| formula | case | theory | local moment μ(AlF) (within atomic spheres, t = 59.94 fs) [μB] | local moment μ(AlF) (within atomic spheres, t = 72.04 fs) [μB] | local moment μ(AlF) (within atomic spheres, t = 87.09 fs) [μB] | local moment μ(AlF) (within atomic spheres, t = 105.87 fs) [μB] | local moment μ(AlF) (within atomic spheres, t = 122.83 fs) [μB] | local moment μ(AlF) (within atomic spheres, t = 140.15 fs) [μB] |
|---|---|---|---|---|---|---|---|---|
| fluorinated α-Al2O3(1-102), with 8.2 terminal F and 8.2 bridging F per nm² | recoil ejection of AlF from the surface, kick along the outward normal to the group AlF as a whole with ligands that it shared with its neighbours, which has 5 Al-O and 2 F-Al bonds to the surface and whose Al lies 3.19 Å below the highest atom, 1.22 nm² cell at 0 K, one trajectory after a recoil of 21.16 eV | r2SCAN molecular dynamics | 0.00 | 0.00 | 0.00 | 0.00 | 0.00 | 0.00 |